Computed values

When a N_O center (site 3 of 3) in K2LiBO3 [P1, No. 1] (1 of 18 replaced) is calculated with WC, the calculated gap between the highest occupied and lowest unoccupied levels is 1.109 eV.
We ran M08-HX on a La_Ca center in CaRhF6 [R-3, No. 148] (1 of 4 replaced) and found that its calculated gap between the highest occupied and lowest unoccupied levels is 2.849 eV, its total spin magnetic moment of the cell is 3 μ_B and its maximum atom-resolved spin moment is 0.863 μ_B.
We ran r2SCAN-L on a neutral P-on-N antisite (site 2 of 2) in In6N2PAs3 [P1] (24-atom cell) and found that its calculated gap between the highest occupied and lowest unoccupied levels is 0.000 eV.
We ran PBEsol on a Cl_O center (6-fold site) in hexagonal perovskite Ba3LaRu2O9 (1 of 18 replaced) and found that its calculated gap between the highest occupied and lowest unoccupied levels is 0.000 eV.
We ran HSE06 on a Sn_Sb center (site 1 of 3) in In5GaP3Sb3 [P3m1, No. 156] (1 of 9 replaced) and found that its calculated gap between the highest occupied and lowest unoccupied levels is 0.000 eV.
We ran LDA on an In_Ga center in SC16 GaAs [Pa-3, No. 205] (1 of 16 replaced) and found that its calculated gap between the highest occupied and lowest unoccupied levels is 0.000 eV.
We ran vdW-DF2 on a Ga_Hg center (4-fold site) in HgS [Pmn2_1, No. 31] (1 of 12 replaced) and found that its calculated gap between the highest occupied and lowest unoccupied levels is 0.000 eV.
When I substituting for Te (site 2 of 4) in InGa7Te4S4 [P3m1] (1 in 12) is calculated with r2SCAN+D3(BJ)-ATM, the calculated gap between the highest occupied and lowest unoccupied levels is 0.000 eV.
We ran HSE06 on a neutral V_N center in KAg3CdC6N6 [P312, No. 149] (simulation box of 34 atoms) and found that its calculated gap between the highest occupied and lowest unoccupied levels is 1.631 eV, its total spin magnetic moment of the cell is 1 μ_B and its maximum atom-resolved spin moment is 0.609 μ_B.
We ran PBE0 on a La_Ba center in BaV3O8 [P2_1/m, No. 11] (1 of 4 replaced) and found that its calculated gap between the highest occupied and lowest unoccupied levels is 1.215 eV, its total spin magnetic moment of the cell is 5 μ_B and its maximum atom-resolved spin moment is 0.820 μ_B.
We ran r2SCAN0 on a neutral V_N center (site 1 of 4) in GaAl5N4P2 [P3m1, No. 156] (simulation box of 36 atoms) and found that its calculated gap between the highest occupied and lowest unoccupied levels is 0.000 eV.
When a Re_Ge center in α-GeSe [Pnma, No. 62] (1 of 16 replaced) is calculated with rVV10, the calculated gap between the highest occupied and lowest unoccupied levels is 0.000 eV.